Simulation summary

Sc4InAl2N7 [R-3m], at 4.5 GPa; LDA; calculated band gap 0.58 eV
Cu5NiRh4 [P3m1, #156], constrained to the Co4NiCu5 lattice; HISS; calculated band gap 0.00 eV
Co4ZnMgS8 [F-43m, #216], ε_biax = -2% in the (111) plane; TASK; calculated band gap 1.02 eV
HfTa [Pm-3m], -0.75% biaxial strain in the (001) plane; LDA; calculated band gap 0.00 eV
C14H14PtO16 [P-1]; r2SCAN+rVV10; calculated band gap 1.93 eV
PdNi5Ge3 [Amm2, #38]; PBEsol+DMFT; calculated band gap 0.00 eV
Al2Ag2SeS3 [C2/m, #12]; HSE06; calculated band gap 3.31 eV
C38H22 [P21/c, #14], under an applied pressure of 2 GPa; HSE06+D3; calculated band gap 1.84 eV
BaKSb [F-43m, #216]; PBEsol; calculated band gap 1.17 eV
TaCo4Al5 [P4/mmm], +0.5% biaxial strain in the (001) plane; HISS; calculated band gap 0.00 eV
cadmium bromide, 2D form, -1% in-plane uniaxial strain perpendicular to the shortest lattice vector; BLYP; calculated band gap 2.94 eV
monoclinic indium germanate; PBEsol; calculated band gap 2.06 eV [measured: band gap = 4.43 eV]
Al4Ni2PtW [R3m, #160]; rMS-RPBEl; calculated band gap 0.00 eV
CdHfF6 [R-3]; LDA; calculated band gap 5.67 eV
AlMn3Te6 [Pm, #6]; PBEsol+DMFT; calculated band gap 0.00 eV
CaMgRb2F6 [Fm-3m, #225]; r2SCAN; calculated band gap 7.93 eV
Te2SeSO8 [Cm, #8], uniaxial [010] strain of +1%, laterally clamped; GW (G0W0 from r2SCAN); calculated band gap 4.51 eV
BeSe2 [Pnnm, #58]; r2SCAN; calculated band gap 0.62 eV
IrCu6 [R-3m], +0.5% uniaxial strain along [0001]; r2SCAN; calculated band gap 0.00 eV
Zr5BSn3 [P63/mcm], +1% uniaxial strain along [1-100]; PBEsol; calculated band gap 0.00 eV
BiCuAg [I4/mmm, #139]; HSE06; calculated band gap 0.00 eV
Mo3W2Nb3 [Immm, #71], ε_biax = -1% in the (001) plane; HSE06; calculated band gap 0.00 eV
TaAs2 [C2/m], -3% uniaxial strain along [010]; HSE06; calculated band gap 0.00 eV
Zn3Pd2 [P-3m1, #164], ε_biax = +2% in the (0001) plane; HSE06; calculated band gap 0.00 eV
Y2PdAu3Ga4 [P-4m2]; AM05; calculated band gap 0.00 eV
PZT 50/50 [Fm-3m, #225]; PBEsol; calculated band gap 2.32 eV
LiHfIrSn [F-43m]; DD-PBE0; calculated band gap 2.10 eV
SnTe2 [P63mc], -3% biaxial strain in the (0001) plane, other dimensions held; r2SCAN-L; calculated band gap 0.00 eV
Au4VTa7 [I4mm, #107]; HSE06; calculated band gap 0.00 eV
K2NiF4-type calcium orthogermanate, ε_biax = +1.5% in the (100) plane; DD-RSH-CAM; calculated band gap 6.36 eV
SnCd3Pb2S6 [P3m1, #156]; HSE06; calculated band gap 0.83 eV
Y5O7 [C2/m, #12], uniaxial [010] strain of +4.5%, laterally clamped; HSE06; calculated band gap 0.00 eV